Computed values

Formula & Symmetry & Case & Theory & Remark & Result \\
\hline
Rh & Fm-3m & r2SCAN structure & PBEsol + Boltzmann transport with a constant relaxation time & the same calculation in r2SCAN missed its lab check on Hall coefficients for a constant mean free path & low-field Hall coefficient R$_0$ at T = 295 K 0.625 ×10⁻¹⁰ m³/C \\
GaLaPt & Pnma & r2SCAN structure, axes b < a < c & PBEsol + Boltzmann transport with a constant mean free path & the same calculation in r2SCAN missed its lab check; the mean Hall coefficient's sign depends on the scattering that is assumed & ordinary R$_H$ at 295 K (H ∥ a, low-field limit, negative if electron-like) -0.501 ×10⁻¹⁰ m³/C; low-field ordinary Hall constant at 295 K for a field applied along the b direction (positive if hole-like) -1.36 ×10⁻¹⁰ m³/C; low-field ordinary R$_H$ (295 K, H ∥ c) 0.087 ×10⁻¹⁰ m³/C; low-field ordinary Hall constant at 295 K, averaged over field directions (positive if hole-like) -0.592 ×10⁻¹⁰ m³/C \\
CsCl-type LiAg & Pm-3m & - & RPBE + Boltzmann transport with electron-phonon scattering & the same calculation in r2SCAN missed its lab check on Hall coefficients for a constant mean free path & low-field Hall coefficient R$_0$ at T = 295 K -0.781 ×10⁻¹⁰ m³/C; μ$_{Hall}$ (T = 295 K, e-ph scattering only) 11 cm²/Vs \\
YAg & Pm-3m & - & r2SCAN + Boltzmann transport with electron-phonon scattering & this method missed its lab check on Hall coefficients for a constant mean free path & low-field Hall coefficient R$_0$ at T = 295 K 1.18 ×10⁻¹⁰ m³/C; μ$_{Hall}$ (T = 295 K, e-ph scattering only) 6.8 cm²/Vs \\
GeLiZn & P-6m2 & r2SCAN structure & HSE06 + Boltzmann transport with a constant relaxation time & the same calculation in r2SCAN missed its lab check on Hall coefficients for a constant mean free path; so anisotropic that a polycrystal's value can lie far from the mean & ordinary R$_H$ at 295 K (H ∥ a, low-field limit, negative if electron-like) 7.27 ×10⁻¹⁰ m³/C; low-field ordinary R$_H$ (295 K, H ∥ c) 4.09 ×10⁻¹⁰ m³/C; low-field ordinary Hall constant at 295 K, averaged over field directions (positive if hole-like) 6.21 ×10⁻¹⁰ m³/C \\
ScNi & Pm-3m & r2SCAN structure & LAK + Boltzmann transport with a constant relaxation time & the same calculation in r2SCAN missed its lab check on Hall coefficients for a constant mean free path & low-field Hall coefficient R$_0$ at T = 295 K -0.203 ×10⁻¹⁰ m³/C \\
Cu$_2$Si$_2$Sr & I4/mmm & r2SCAN structure & HSE06 + Boltzmann transport with a constant mean free path & the same calculation in r2SCAN missed its lab check & ordinary R$_H$ at 295 K (H ∥ a, low-field limit, negative if electron-like) 0.514 ×10⁻¹⁰ m³/C; low-field ordinary R$_H$ (295 K, H ∥ c) -0.090 ×10⁻¹⁰ m³/C; low-field ordinary Hall constant at 295 K, averaged over field directions (positive if hole-like) 0.313 ×10⁻¹⁰ m³/C \\
Ge$_6$Ir$_7$Sc$_4$ & Im-3m & r2SCAN structure & LAK + Boltzmann transport with a constant mean free path & the same calculation in r2SCAN missed its lab check & low-field Hall coefficient R$_0$ at T = 295 K -0.442 ×10⁻¹⁰ m³/C \\
La2Ni2I & P-6m2 & r2SCAN structure & HSE06 + Boltzmann transport with a constant relaxation time & the same calculation in r2SCAN missed its lab check on Hall coefficients for a constant mean free path; without dispersion, so weakly bound layers or chains may lie too far apart; the mean Hall coefficient's sign depends on the scattering that is assumed; so anisotropic that a polycrystal's value can lie far from the mean & ordinary R$_H$ at 295 K (H ∥ a, low-field limit, negative if electron-like) 2.59 ×10⁻¹⁰ m³/C; low-field ordinary R$_H$ (295 K, H ∥ c) 10.5 ×10⁻¹⁰ m³/C; low-field ordinary Hall constant at 295 K, averaged over field directions (positive if hole-like) 5.22 ×10⁻¹⁰ m³/C \\
CuGeTi & Pnma & r2SCAN structure, axes b < a < c & LAK + Boltzmann transport with a constant mean free path & the same calculation in r2SCAN missed its lab check & ordinary R$_H$ at 295 K (H ∥ a, low-field limit, negative if electron-like) 1.20 ×10⁻¹⁰ m³/C; low-field ordinary Hall constant at 295 K for a field applied along the b direction (positive if hole-like) 4.64 ×10⁻¹⁰ m³/C; low-field ordinary R$_H$ (295 K, H ∥ c) 1.42 ×10⁻¹⁰ m³/C; low-field ordinary Hall constant at 295 K, averaged over field directions (positive if hole-like) 2.42 ×10⁻¹⁰ m³/C \\
CaMgPb & Pnma & r2SCAN structure, axes b < a < c & r2SCAN + Boltzmann transport with a constant mean free path & this method missed its lab check; its Fermi surface is small, so slight doping could change this greatly; the bands' parts of the mean Hall coefficient nearly cancel, so unequal scattering could change even its sign & ordinary R$_H$ at 295 K (H ∥ a, low-field limit, negative if electron-like) -687 ×10⁻¹⁰ m³/C; low-field ordinary Hall constant at 295 K for a field applied along the b direction (positive if hole-like) 425 ×10⁻¹⁰ m³/C; low-field ordinary R$_H$ (295 K, H ∥ c) 312 ×10⁻¹⁰ m³/C; low-field ordinary Hall constant at 295 K, averaged over field directions (positive if hole-like) 16.8 ×10⁻¹⁰ m³/C \\
Rh3P2 & P-4m2 & r2SCAN structure & r2SCAN + spin-orbit coupling + Boltzmann transport with a constant mean free path & the same calculation in r2SCAN missed its lab check; the lattice has imaginary phonons at 295 K in one or more functionals & ordinary R$_H$ at 295 K (H ∥ a, low-field limit, negative if electron-like) 1.24 ×10⁻¹⁰ m³/C; low-field ordinary R$_H$ (295 K, H ∥ c) -0.339 ×10⁻¹⁰ m³/C; low-field ordinary Hall constant at 295 K, averaged over field directions (positive if hole-like) 0.712 ×10⁻¹⁰ m³/C \\
Rh$_3$Sc & Pm-3m & r2SCAN structure & PBEsol + Boltzmann transport with a constant relaxation time & the same calculation in r2SCAN missed its lab check on Hall coefficients for a constant mean free path; the mean Hall coefficient's sign depends on the scattering that is assumed & low-field Hall coefficient R$_0$ at T = 295 K 1.10 ×10⁻¹⁰ m³/C \\
LaRh$_2$Si$_2$ & I4/mmm & r2SCAN structure & r2SCAN + spin-orbit coupling + Boltzmann transport with a constant relaxation time & the same calculation in r2SCAN missed its lab check on Hall coefficients for a constant mean free path; a component's sign depends on the scattering that is assumed & ordinary R$_H$ at 295 K (H ∥ a, low-field limit, negative if electron-like) 5.33 ×10⁻¹⁰ m³/C; low-field ordinary R$_H$ (295 K, H ∥ c) 2.00 ×10⁻¹⁰ m³/C; low-field ordinary Hall constant at 295 K, averaged over field directions (positive if hole-like) 4.22 ×10⁻¹⁰ m³/C \\
AgBiO3 & R-3 & r2SCAN structure & PBEsol + Boltzmann transport with a constant mean free path & the same calculation in r2SCAN missed its lab check & ordinary R$_H$ at 295 K (H ∥ a, low-field limit, negative if electron-like) 3.90 ×10⁻¹⁰ m³/C; low-field ordinary R$_H$ (295 K, H ∥ c) -60.2 ×10⁻¹⁰ m³/C; low-field ordinary Hall constant at 295 K, averaged over field directions (positive if hole-like) -17.5 ×10⁻¹⁰ m³/C \\
La$_7$Ni$_3$ & P6$_3$mc & r2SCAN structure & HSE06 + Boltzmann transport with a constant relaxation time & the same calculation in r2SCAN missed its lab check on Hall coefficients for a constant mean free path & ordinary R$_H$ at 295 K (H ∥ a, low-field limit, negative if electron-like) 6.22 ×10⁻¹⁰ m³/C; low-field ordinary R$_H$ (295 K, H ∥ c) -10.7 ×10⁻¹⁰ m³/C; low-field ordinary Hall constant at 295 K, averaged over field directions (positive if hole-like) 0.590 ×10⁻¹⁰ m³/C \\
B2 PdBe & Pm-3m & r2SCAN structure & r2SCAN + spin-orbit coupling + Boltzmann transport with a constant relaxation time & the same calculation in r2SCAN missed its lab check on Hall coefficients for a constant mean free path; the lattice has imaginary phonons at 295 K in one or more functionals; the mean Hall coefficient's sign depends on the scattering that is assumed & low-field Hall coefficient R$_0$ at T = 295 K 0.609 ×10⁻¹⁰ m³/C \\
filled skutterudite BaRu$_4$Sb$_{12}$ & - & r2SCAN structure & HSE06 + Boltzmann transport with a constant mean free path & the same calculation in r2SCAN missed its lab check; the mean Hall coefficient's sign depends on the scattering that is assumed & low-field Hall coefficient R$_0$ at T = 295 K 27.5 ×10⁻¹⁰ m³/C \\
In$_3$Pd$_2$ & P-3m1 & r2SCAN structure & LAK + Boltzmann transport with a constant relaxation time & the same calculation in r2SCAN missed its lab check on Hall coefficients for a constant mean free path & ordinary R$_H$ at 295 K (H ∥ a, low-field limit, negative if electron-like) 2.51 ×10⁻¹⁰ m³/C; low-field ordinary R$_H$ (295 K, H ∥ c) 3.83 ×10⁻¹⁰ m³/C; low-field ordinary Hall constant at 295 K, averaged over field directions (positive if hole-like) 2.95 ×10⁻¹⁰ m³/C \\
AuHf$_2$ & I4/mmm & r2SCAN structure & r2SCAN + Boltzmann transport with a constant relaxation time & this method missed its lab check on Hall coefficients for a constant mean free path & ordinary R$_H$ at 295 K (H ∥ a, low-field limit, negative if electron-like) 8.63 ×10⁻¹⁰ m³/C; low-field ordinary R$_H$ (295 K, H ∥ c) 1.69 ×10⁻¹⁰ m³/C; low-field ordinary Hall constant at 295 K, averaged over field directions (positive if hole-like) 6.32 ×10⁻¹⁰ m³/C \\
Ga$_2$Li$_3$ & R-3m & r2SCAN structure & PBEsol + Boltzmann transport with a constant relaxation time & the same calculation in r2SCAN missed its lab check on Hall coefficients for a constant mean free path & ordinary R$_H$ at 295 K (H ∥ a, low-field limit, negative if electron-like) 1.46 ×10⁻¹⁰ m³/C; low-field ordinary R$_H$ (295 K, H ∥ c) 6.31 ×10⁻¹⁰ m³/C; low-field ordinary Hall constant at 295 K, averaged over field directions (positive if hole-like) 3.08 ×10⁻¹⁰ m³/C \\
Li$_2$PdSb & F-43m & - & PBEsol + Boltzmann transport with electron-phonon scattering & the same calculation in r2SCAN missed its lab check on Hall coefficients for a constant mean free path & low-field Hall coefficient R$_0$ at T = 295 K 2.37 ×10⁻¹⁰ m³/C; μ$_{Hall}$ (T = 295 K, e-ph scattering only) 18 cm²/Vs \\
CSZr$_2$ MAX phase & - & r2SCAN structure & r2SCAN + spin-orbit coupling + Boltzmann transport with a constant mean free path & the same calculation in r2SCAN missed its lab check; so anisotropic that a polycrystal's value can lie far from the mean & ordinary R$_H$ at 295 K (H ∥ a, low-field limit, negative if electron-like) -25.5 ×10⁻¹⁰ m³/C; low-field ordinary R$_H$ (295 K, H ∥ c) -8.51 ×10⁻¹⁰ m³/C; low-field ordinary Hall constant at 295 K, averaged over field directions (positive if hole-like) -19.8 ×10⁻¹⁰ m³/C \\
AlB$_2$ & P6/mmm & r2SCAN structure & PBEsol + Boltzmann transport with a constant relaxation time & the same calculation in r2SCAN missed its lab check on Hall coefficients for a constant mean free path & ordinary R$_H$ at 295 K (H ∥ a, low-field limit, negative if electron-like) -1.37 ×10⁻¹⁰ m³/C; low-field ordinary R$_H$ (295 K, H ∥ c) 0.401 ×10⁻¹⁰ m³/C; low-field ordinary Hall constant at 295 K, averaged over field directions (positive if hole-like) -0.778 ×10⁻¹⁰ m³/C \\